DFT results

monoclinic MoHfTi2C4 (C2/m, #12), (010) surface plane, thickness t = 4.6 Å
functional: HSE06
remark: doubtful: it includes the strain energy of another functional's geometry
E_surf: 3.60 J m-2

rhombohedral YLaPS (R3m, #160)
functional: PBEsol
second-order elastic constant C13: 66.33 GPa
second-order elastic constant C33: 134.5 GPa
second-order elastic constant C44: 74.97 GPa
Poisson's ratio (Voigt–Reuss–Hill average): 0.252
v_L (polycrystal): 5.556 km/s
transverse sound velocity v_t of the polycrystalline aggregate: 3.199 km/s

Rb4HfTe4 (I-42m), (110) surface, 5.2 Å film
functional: PBEsol
E_vac − E_VBM: 3.96 eV

Nb2Mo16C9 (C2/m), close pair
functional: r2SCAN+rVV10
N(E) within ~0.4 eV of E_F: 0.571 states/eV per atom
pair association energy (negative favors association): 0.066 eV